- reaction IrCl(CO)3(g) → Ir(s) + 1/2 Cl2(g) + 3 CO(g): CCSD(T) with measured sublimation enthalpies reaction enthalpy ΔH at T = 298 K 2.27 eV
- amorphous In-Ga-Zn-O (In:Ga:Zn = 1:4:1), O atom (bonded to 3 Ga; 2.84 Å from the defect) at interstitial H (charge +1; as a hydroxyl; nearest metals Ga at 2.4 Å, Ga at 2.5 Å, Ga at 2.6 Å, Ga at 2.6 Å and In at 2.7 Å): LAK on r2SCAN geometries (remark: such values missed their lab check; a learned potential made the glass) nuclear quadrupole coupling constant C_Q of ¹⁷O 4.28 MHz
- surface-bound (CH3)3CN on silicon-terminated tetragonal WSi2(112): rev-vdW-DF2 shortest N-Si distance (adsorbate N, surface Si) 1.81 Å, shortest N-W distance (adsorbate N, surface W) 2.29 Å, longest C-C bond length in the adsorbate 1.54 Å, C–N bond length in the adsorbate 1.53 Å
- Cu(111) (clean surface), reaction MoCl5 → MoCl4* + Cl* at a full inhibitor layer of acetic acid (bound by AcOH → C2H3O2* + ½ H2; 6.7 per nm²), less one molecule per cell,, supercell area of 1.48 nm²: r2SCAN+rVV10 (remark: the inhibitors move aside, over an unknown barrier) q_Bader of the reacting Cu atom at the transition state 0.18 e, q_Bader of the reacting Mo atom at the transition state 1.90 e, q_Bader of the reacting Cl atom at the transition state -0.56 e
- SiCl2N(C(CH3)(NCH3))(CH3)* → Me-amd* + SiCl2* on the Ni/Si-terminated NiSi(111) surface, Me-amd: N,N'-dimethylacetamidinate: harmonic transition-state theory on rev-vdW-DF2 (remark: this method missed its lab check on barriers) log10 of the forward rate coefficient in s⁻¹ at 200 °C 7.3, log10 of the forward rate coefficient in s⁻¹ at 300 °C 8.5, log10 of the forward rate coefficient in s⁻¹ at 400 °C 9.3, log₁₀(k_−1/s⁻¹), reverse step, per site with θ = 1 for each reacting adsorbate, T = 300 °C 5.6
- hydrogen-terminated Si0.5Ge0.5 (100) in the 2×1 reconstruction with singly capped dimer atoms, recoil ejection of H from the surface, outward normal impulse on an outermost hydrogen atom bound to 1 surface germanium atom, recoil energy 3.324 eV, one trajectory in a 1.22 nm² simulation cell at 0 K: r2SCAN molecular dynamics restoring force on the hydrogen atom at t = 2.26 fs 2.62 eV/Å, restoring force on the hydrogen atom at t = 5.23 fs 2.15 eV/Å, restoring force on the hydrogen atom at t = 9.63 fs 0.71 eV/Å, restoring force on the hydrogen atom at t = 15.85 fs 0.30 eV/Å
- 4H-carborundum, vacancy-hydrogen pair (V(Si)–H(i)), 4H polytype, charge 0, spin 3/2, on the hexagonal site of Si, about C3v symmetry, nucleus: H with 1 C at 1.11 Å, part of the defect, 2.54 Å from the atom with the most spin: PBEsol on HSE06 geometries (remark: a state with opposed spins is lower; not HSE06's ground state) ¹H Fermi contact coupling 6.48 MHz, ¹H anisotropic hyperfine constant b (A∥ = a + 2b) 2.43 MHz, spin density integrated over the atom's Voronoi cell 0.092 electrons
- Mg-substituted perovskite SrTiO3 (1 Mg on Sr sites per 4 formula units), stress-free, space group Pm, pseudocubic axes a ≤ b ≤ c: r2SCAN+rVV10 (remark: this method missed its lab check; the cell is polar, so this may be a frozen ferroelectric's response; omits the quantum motion that keeps real SrTiO3 non-polar) frequency of the soft mode polarized along a 104 cm⁻¹, b-axis soft-mode frequency 97 cm⁻¹, c-axis soft-mode frequency 71 cm⁻¹, fraction of the a-axis ionic permittivity due to the soft mode 0.14, b-axis soft-mode contribution normalized to the b-axis ionic dielectric constant 0.43, c-axis soft-mode contribution normalized to the c-axis ionic dielectric constant 0.10
- β-Si3N4(0001) with 6.0 NH2 and 6.0 NH per nm², Al atom (bonded to 3 C, and to N of the surface) of intact adsorbed AlMe3, coverage 0.67 per nm²: PBEsol ΔSCF on r2SCAN+rVV10 geometries (remark: not checked against measurements) Al 2p3/2 BE shift from Al bound to 3 C in gas-phase TMA -3.39 eV
- Mo(110) with adsorbed AlCl3 and no other surface species or termination layer, adsorbed as the whole molecule, 0.89 per square nanometre: r2SCAN+rVV10 (remark: at best metastable, as a reacted form is lower in r2SCAN+rVV10) adsorbate net charge from Bader analysis -0.36 e, ΔWF on adsorption 0.44 eV
- interstitial Ru in amorphous ZrO2, q = +3, EF = Eg/2 above the VBM, average of the lowest-energy sites of all cells: HSE06 on r2SCAN geometries (remark: not checked against measurements; a learned potential made the glass) solution energy relative to a free Ru atom -4.49 eV
- gaseous WCl2⁺, quartet, cation of: tungsten dichloride: ωB97X-D3(BJ) ω_1 (harmonic, 3 modes in ascending order) 71 cm⁻¹, ω_2 (harmonic, 3 modes in ascending order) 471 cm⁻¹, ω_3 (harmonic, 3 modes in ascending order) 488 cm⁻¹